Calculated properties

| formula | space group | case | theory | remark | result |
|---|---|---|---|---|---|
| TaWMo2S8 | Pm | neutral S vacancy (site 4 of 8), 24-atom cell | HSE06+D3(BJ) | - | density of electronic states g(E) within roughly 0.4 eV on either side of the Fermi level 0.193 states/eV per atom |
| cubic MgPtPdGe | F-43m, #216 | substitutional Al on the Ge site, 1/8 substitution | GAM | - | density of electronic states g(E) within roughly 0.4 eV on either side of the Fermi level 0.432 states/eV per atom |
| hexagonal Rh6B2Sn3Bi2 | P-62m, #189 | - | HSE03 | - | density of electronic states g(E) within roughly 0.4 eV on either side of the Fermi level 0.357 states/eV per atom |
| hexagonal ordered Sr0.5Ca0.5Pd2Sn | P-6m2, #187 | substitutional Sb on the Sn site, 1/8 substitution | DFT (r2SCAN) | - | density of electronic states g(E) within roughly 0.4 eV on either side of the Fermi level 0.470 states/eV per atom |
| Zr4NbGa3 | I4/mcm | Ta substituting for Zr, 4.17% Ta | HISS | - | density of electronic states g(E) within roughly 0.4 eV on either side of the Fermi level 0.722 states/eV per atom |
| Hf3VFe8 | R3m | neutral V-on-Hf antisite (next to 12 Fe and 4 Hf), 36-atom cell | DFT (r2SCAN) | doubtful | density of electronic states g(E) within roughly 0.4 eV on either side of the Fermi level 0.714 states/eV per atom; electron spin polarization in an energy window around EF -32.58 %; total spin magnetic moment of the cell 40.77 Bohr magnetons; maximum spin magnetic moment on a single atom 2.521 Bohr magnetons |
| trigonal CoPdAu2In | P3m1, #156 | neutral In vacancy, periodic cell with 30 atoms | vdW-DF-C09 | - | density of electronic states g(E) within roughly 0.4 eV on either side of the Fermi level 1.081 states/eV per atom; electron spin polarization in an energy window around EF 2.02 %; total spin magnetic moment of the cell 0.230 Bohr magnetons; maximum spin magnetic moment on a single atom 1.874 Bohr magnetons |
| ZrNi4Cu | F-43m | - | DFT (LDA) | - | density of electronic states g(E) within roughly 0.4 eV on either side of the Fermi level 0.732 states/eV per atom |
| rhombohedral Pd3B2 | R-3c, #167 | - | hybrid DFT (HSE06) | - | density of electronic states g(E) within roughly 0.4 eV on either side of the Fermi level 0.107 states/eV per atom |
| tetragonal VIr2Zn | P4/mmm, #123 | substitutional Ga on the Zn site, 1/8 substitution | DFT-PBEsol | - | density of electronic states g(E) within roughly 0.4 eV on either side of the Fermi level 0.722 states/eV per atom |
| tetragonal Ca2MgAg3Al4 | P-4m2, #115 | neutral Al on the Ca site, periodic cell with 30 atoms | DFT (r2SCAN) | - | density of electronic states g(E) within roughly 0.4 eV on either side of the Fermi level 0.408 states/eV per atom |
| trigonal Ta2Mo | P-3m1, #164 | substitutional Zr on the Ta site (next to 6 Mo and 2 Ta), 1/24 substitution | DFT-PBEsol | - | density of electronic states g(E) within roughly 0.4 eV on either side of the Fermi level 0.985 states/eV per atom |